Computed values

harmonic transition-state theory on rev-vdW-DF2 gives CH2CO* dissociation to CH2C* + O* on Si-terminated IrSi(011) (cell axes ordered b < a < c) (remark: this method missed its lab check on barriers) a log10 of the forward rate coefficient in s⁻¹ at 200 °C of -2.3, a log10 of the forward rate coefficient in s⁻¹ at 300 °C of 0.4, a log10 of the forward rate coefficient in s⁻¹ at 400 °C of 2.3, a log10 of the backward rate constant in site⁻¹ s⁻¹ at 300 °C and unit coverages of 7.3 and a log10 of the reaction probability per gas-surface collision at 300 °C of -0.7.
r²SCAN-D4//PBE0-D3(BJ) predicts that the gas-phase reaction SbH2(NEt2) → SbH + HNEt2 (remark: not checked against measurements; the products need a change of spin) has a one-step enthalpy of the transition state relative to the reactants at 298 K of 146.6 kJ mol⁻¹.
HSE06 on r²SCAN geometries predicts that GaN:Te (P63mc, [Te] = 1.2×10²¹ cm⁻³, 2.78% of N sites) (regularly spaced neutral dopants, constrained to the pristine r2SCAN cell, no SO coupling) (remark: not checked against measurements) has a doping-induced conduction band edge shift (aligned at the host cores) of -0.154 eV, a CBM spectral weight of 92 % and a Te contribution to the conduction band minimum of 0.7 %.
B3LYP-D4/C-PCM with no outer waters predicts that [Fe(NH3)(OH)(H2O)3]⁺ in aqueous solution (trigonal bipyramidal, quintet) has a max. harmonic vib. freq. of 3836 1/cm.
r2SCAN meta-GGA predicts that an O atom (bonded to 2 In, 1 Ga and 1 Zn; 3.23 Å from the defect) at an O vacancy holding two H (charge +2; as one H on metal and a hydroxyl; the missing O was bonded to 2 In, 1 Ga and 1 Zn; nearest metals Ga at 1.7 Å, In at 2.2 Å, Zn at 2.6 Å, In at 2.7 Å and Ga at 3.7 Å) in a-InGaZnO (In:Ga:Zn = 1:3:2) (remark: not checked against measurements; a learned potential made the glass; without the cell's charged background, about 0.2 eV higher per unit of positive charge; with the core hole its sign may differ) has an initial-state O 1s core-level shift (CLS) from the mean O binding energy in the defect-free film of 0.38 eV and an initial-state oxygen 1s core-electron binding energy minus that of the same atom without the defect of 0.12 eV.
LAK + Boltzmann transport with a constant mean free path predicts that intermetallic LaMg2Cu9 [P63/mmc, no. 194] (r2SCAN-relaxed structure) (remark: the same calculation in r2SCAN missed its lab check) has a single-band carrier concentration at 295 K from the absolute value of the mean RH of 2.51 ×10²² cm⁻³ and a carrier Hall mobility normalised to a mean free path of 1 nm at 295 K of 1.49 cm²/Vs.
harmonic transition-state theory on RPBE//rev-vdW-DF2 gives the reaction SiF2CH3* → SiFCH3* + F* on Co/Si-terminated CoSi(100) (remark: no saddle was found on the path) a log10 of the forward rate coefficient in s⁻¹ at 200 °C of 8.9, a log10 of the forward rate coefficient in s⁻¹ at 300 °C of 9.8 and a log10 of the forward rate coefficient in s⁻¹ at 400 °C of 10.5.
scalar-relativistic r²SCAN predicts that the zirconium–tantalum neutral-atom pair in isolation (in the lowest electronic state located) has a HOMO level at 0.35 Å separation of -3.67 eV, a HOMO level at 0.4 Å separation of -2.77 eV, a HOMO level at 0.45 Å separation of -4.41 eV, a HOMO level at 0.5 Å separation of -4.92 eV, a HOMO level at 0.6 Å separation of -4.50 eV and a HOMO level at 0.7 Å separation of -4.58 eV.
scalar-relativistic ωB97M-V predicts that an isolated pair of neutral K and Sn atoms (lowest electronic state found, relative to the separate atoms) (remark: not checked against measurements) has a potential energy of interaction with the atoms 0.6 Å apart of 992.6 eV, a potential energy of interaction with the atoms 0.7 Å apart of 585.2 eV, a potential energy of interaction with the atoms 0.8 Å apart of 360.9 eV, a potential energy of interaction with the atoms 0.9 Å apart of 234.5 eV, a potential energy of interaction with the atoms 1 Å apart of 158.1 eV and a potential energy of interaction with the atoms 1.1 Å apart of 108.9 eV.
r²SCAN-D4/SMD//B3LYP-D4 predicts that Ge–O bond cleavage in GeH2(SiH3)-OH (a cluster model of SiGe) by F⁻ in aqueous solution (microsolvated by 3 extra waters, 1 mol/L etchant, associative route) (remark: this method missed its lab check; the change with temperature is unreliable; rough, as its top isn't a saddle) has a decadic logarithm of the Eyring–Polanyi rate per bond in s⁻¹ at 80 °C with etchant at 1 mol dm⁻³ of -0.2.
a collision-limit estimate on ωB97M-V//PBE0-D3(BJ) with Lindemann falloff predicts that the gas-phase reaction MoH2(EtCp)2 → MoH2(EtCp) + EtCp (remark: not checked against measurements; unsure, as CCSD(T) disagrees; a ground state's spin is unsure; the products need a change of spin) has an upper bound on the rate constant as log10(k/s⁻¹), 300 °C, 100 Pa N2 of -20.4.
optB88-vdW//rev-vdW-DF2 predicts that CH3C(C)CHC(CH2)CH3* → CH3C(C)CHC(CH)CH3* + H* on Ru(0001) (remark: the same calculation in rev-vdW-DF2 missed its lab check) has a barrier height from the adsorbed reactant to the transition state of 0.40 eV.
transition-state theory on HSE06-D3(BJ)//r²SCAN+rVV10 with a ωB97M-V cluster correction gives the reaction Si3H8(g) → SiH(SiH3)2* + H* (dissociative adsorption) at the two atoms of the upper terrace's last dimer (bare Si and bare Si) on stepped Si(001)-(2×1) with rebonded SB steps, H-terminated except at the reaction site (4.73 nm² surface cell) (remark: r2SCAN+rVV10 missed its lab check on barriers) a log10 of the rate in s⁻¹ per unoccupied site for gas-phase reactant at 1 Torr crossing the barrier at 400 °C of 2.3, a log10 of the rate in s⁻¹ per unoccupied site for gas-phase reactant at 1 Torr crossing the barrier at 600 °C of 1.9, a log10 of the rate in s⁻¹ per unoccupied site for gas-phase reactant at 1 Torr crossing the barrier at 800 °C of 1.8, a log10 of the rate in s⁻¹ per unoccupied site for gas-phase reactant at 1 Torr crossing the barrier at 1000 °C of 1.7, a common logarithm of the rate constant in s⁻¹ for the adsorbed reactant to cross the barrier at 400 °C of 9.9 and a common logarithm of the rate constant in s⁻¹ for the adsorbed reactant to cross the barrier at 600 °C of 10.4.
ωB97X-D3(BJ) gives the vapor-phase conversion of In(CH3)3 and Si2H6 into InH(CH3)2 and CH3SiH2SiH3 by exchange of ligands an activation entropy ΔS‡ at 298 K and 1 bar for the singlet pathway from isolated reactants of -179.6 J/(mol K) and a zero-point energy of the singlet transition state relative to the separated reactants of 8.8 kJ mol⁻¹.
harmonic transition-state theory on r²SCAN+rVV10//rev-vdW-DF2 gives the reaction SiHCl2* → SiHCl* + Cl* on Si-terminated hexagonal MoSi2(10-11) (remark: the same calculation in rev-vdW-DF2 missed its lab check on barriers) a log10 of the forward rate coefficient in s⁻¹ at 200 °C of 11.6, a log10 of the forward rate coefficient in s⁻¹ at 300 °C of 11.7, a log10 of the forward rate coefficient in s⁻¹ at 400 °C of 11.8 and a log10 of the backward rate constant in site⁻¹ s⁻¹ at 300 °C and unit coverages of 4.6.
HSE06 hybrid DFT predicts that B on Mg's site in MgO [Fm-3m] (remark: this method missed its lab check) has a highest stable defect charge state of 1 e and a lowest stable charge state of -1 e.
DLPNO-CCSD(T)/CBS//B3LYP-D4 plus ωB97M-V/SMD solvation predicts that the aqueous cleavage of the Si-H bond of SiH(SiH3)2-H (a cluster model of silicon) by NH3 (3 further explicit waters, etchant at 1 mol/L, direct path with no adduct) (remark: this method missed its lab check; rough, as its top isn't a saddle) has a Gibbs free energy of activation ΔG‡ at 25 °C for the greatest climb from the reactants or any previously reached minimum of 178.3 kJ mol⁻¹ and a decadic logarithm of the Eyring–Polanyi rate per bond in s⁻¹ at 25 °C with etchant at 1 mol dm⁻³ of -18.5.
r2SCAN meta-GGA predicts that a Ga atom (bonded to 4 O; 3.56 Å from the defect) at an O vacancy holding one H (charge -1; as H on metal; the missing O was bonded to 2 In and 1 Ga; nearest metals In at 2.0 Å, In at 2.3 Å, Ga at 2.4 Å, Ga at 3.0 Å and Zn at 3.5 Å) in amorphous In-Ga-Zn oxide (In:Ga:Zn = 3:1:2) (remark: such values missed their lab check; a learned potential made the glass; metals trap two of the electrons, and in HSE06 such forms are almost never as stable as charge +1) has a ⁷¹Ga quadrupolar coupling constant C_Q of 22.3 MHz and an EFG asymmetry parameter η of 0.28.
r2SCAN meta-GGA gives a nearest-neighbor F(O)–F(O) pair in alpha-quartz SiO2 (charge 0, C1 symmetry, atom: the defect's F with the shorter distance to its nearest Si, with 1 Si as neighbours) (remark: the structure may be metastable in r2SCAN) a single-atom spring constant k_max along the stiffest direction with all other atoms clamped of 39.1 eV/Å², a self-force constant along the middle principal axis with the rest of the lattice frozen of 5.50 eV/Å² and a lowest eigenvalue of the single-atom Hessian (all other atoms frozen) of 3.25 eV/Å².
PBEsol ΔSCF on r²SCAN geometries predicts that Se on O's site in monoclinic ZrO2 [P21/c] (charge 0, on the O site with 3 Zr at 2.05 to 2.16 Å, atom: Zr with 7 O at 2.05 to 2.32 Å and 1 Se at 3.39 Å, 3.4 Å from the defect) (remark: such values missed their lab check, which had only other elements) has a Zr 3d binding energy shift with respect to the pristine bulk of 0.13 eV.
r²SCAN+rVV10 gives MgO in the rock-salt structure with Be occupying 5 of the 16 Mg sites in the cell (most stable configuration found, fully relaxed cell, P1 symmetry) (remark: not checked against measurements; the rock-salt cell is probably only metastable) a fractional contribution of oxygen to the valence band edge of 0.97, a fractional contribution of oxygen to the conduction band edge of 0.51, a fractional contribution of magnesium to the conduction band edge of 0.32 and a fractional contribution of beryllium to the conduction band edge of 0.17.
HSE06 hybrid DFT predicts that N on O's site in amorphous In-Ga-Zn oxide (In:Ga:Zn = 2:1:1) (at an O site originally bonded to In at 2.02 Å, In at 2.06 Å, In at 2.12 Å, Fermi level at the conduction band minimum, against ½N2 and ½O2) (remark: a learned potential made the glass; not checked against measurements, and a related check on crystals missed; one site in one model) has a ΔEf (charge +1) of 5.13 eV and a ΔEf (charge -1) of 4.20 eV.
r²SCAN + Kubo-Greenwood on PBEsol geometries predicts that randomly placed Si atoms on Pd sites in palladium silicide (Pd2Si) [P-62m, no. 189] (c = 3.2/100 per lattice site, or 5% relative to Pd sites only, static ions, directional average) (remark: not checked against measurements; part may come from the host's own distortion; a cell changed shape, which a film might not allow) has a ρ0 of 113 uOhm cm and a residual resistivity per unit defect concentration of 36 μΩ cm per % of sites.
rev-vdW-DF2 with HSE06 band edges predicts that Y(Ge) in alpha-GeTe (μi = μi(pure element) for every species) (remark: not checked against measurements) has a midgap formation energy of -2.43 eV and a thermodynamically stable charge state at EF = E_VBM + Eg/2 of 1 e.
HSE06-D3(BJ)//r²SCAN+rVV10 predicts that the reaction BuSH → SBu* + H* (by S-H scission; BuSH = butanethiol) on amorphous Ta2O5 with 4.7 OH per 100 Å² of surface (1.27 nm² supercell) (remark: r2SCAN+rVV10 missed its lab check on barriers; one patch of a glass that a learned potential made; the slab has a lower form) has an activation energy Ea referenced to the adsorbed state of 0.77 eV and a TS energy relative to separated reactants of -0.60 eV.
DFT (PBEsol) gives ZrO2 in the monoclinic P21/c phase, Ta substituting on 3.12% of cation sites and N on 1.56% of anion sites (0 GPa, Zr31TaO63N quasirandom supercell, single configuration) (remark: not checked against measurements) a computed band gap (counting any defect levels) of 3.35 eV.
r2SCAN meta-GGA predicts that a nearest-neighbor O(S)–W(Mo) pair in molybdenite (MoS2) [P63/mmc, no. 194] (2H polytype, at the measured lattice, charge 0, Cs symmetry, atom: the defect's O, with 1 W and 2 Mo as neighbours) has a single-atom spring constant k_max along the stiffest direction with all other atoms clamped of 16.6 eV/Å², a self-force constant along the middle principal axis with the rest of the lattice frozen of 13.4 eV/Å² and a lowest eigenvalue of the single-atom Hessian (all other atoms frozen) of 12.6 eV/Å².
ωB97M-V//ωB97X-D3(BJ) predicts that the reaction CF3CH2OH(g) → CF3CHOH(g) + H(g) (parent molecule: 2,2,2-trifluoroethanol) (remark: not checked against measurements) has a bond dissociation energy D_0 of 4.04 eV.
PBE0-D3(BJ)//ωB97X-D3(BJ) predicts that the gas-phase dissociative ionization e⁻ + AlH(NEt2) → Al(NEt2) + H⁺ + 2 e⁻ (remark: not checked against measurements) has a thermodynamic energy threshold E_thr at 0 K of 15.43 eV.
r2SCAN meta-GGA predicts that Mo(i) migration in nickel silicide (NiSi) [Pnma, no. 62] (cell setting with b < a < c) has a Bader charge of Mo in the lowest-energy configuration of 0.16 e, a magnetic moment of the molybdenum atom in the minimum-energy configuration of 0.0 Bohr magnetons, a ground-state relaxation volume of 20.2 Å3, a closest Mo-Si contact in the lowest-energy structure of 2.38 Å and a closest Mo-Ni contact in the lowest-energy structure of 2.74 Å.
HSE06 hybrid DFT gives Ti on Hf's site in a stack of monoclinic HfO2(010) between TiN(001) electrodes with 3.7 more O per nm² (in the m-HfO2 dielectric, 3.2 Å from the terminating plane of the electrode at interface 1, first shell of 6 O, density per area 9.4×10¹³ cm⁻²) (remark: one site in one model; a hybrid's energy for a metal is a doubtful reference; not checked against measurements) a formation energy at the electrode's Fermi level (against hcp Ti and hcp Hf) of 1.25 eV.
LAK ΔSCF on r²SCAN geometries predicts that an O atom (of a hydroxyl; neighbours Zn at 2.04 Å (which has 3 O), Ga at 2.06 Å (5 O), Ga at 2.20 Å (5 O); H at 0.977 Å; 0.98 Å from the defect) at interstitial H (charge -1; as a hydroxyl; nearest metals Ga at 2.2 Å, Zn at 2.4 Å, Ga at 2.4 Å, In at 2.9 Å and Ga at 3.0 Å) in amorphous InGaZnO4 (remark: a learned potential made the glass; metals trap two of the electrons, and in HSE06 such forms are almost never as stable as charge +1; includes a lasting rearrangement of the glass; without the cell's charged background, about 0.2 eV higher per unit of positive charge) has an O 1s XPS binding energy shift vs. the mean over O atoms in the defect-free film of 0.97 eV.